First-principles data

r2SCAN+rVV10 run on amorphous HfO2 surface with OH at an areal density of 6.7 nm⁻², Cl atom (in Cl3Zr; bonded to Zr, and to Hf of the surface) of the adsorbed product of the step O-H* + ZrCl4 → O-ZrCl3* + HCl, coverage 0.84 × 10¹⁴ cm⁻² (remark: one small patch, and a learned potential made the glass; the product may have lower forms) finished: bond length d(Cl-Zr) = 2.50 angstrom, length of the Cl-Hf bond to the substrate = 2.86 angstrom, z − z(top heavy atom of the adsorbate-free surface) = -0.6 angstrom
r2SCAN+rVV10 run on bare Co(0001) slab, Cl atom (bonded to Zr, and to 2 Co of the surface; one of 2 alike) of intact adsorbed ZrCl4, coverage 1.19 × 10¹⁴ cm⁻² finished: bond length d(Cl-Zr) = 2.54 angstrom, minimum Cl–Co bond distance to the substrate = 2.53 angstrom, largest Cl(adsorbate)–Co(surface) bond distance = 2.54 angstrom, z − z(top heavy atom of the adsorbate-free surface) = 2.3 angstrom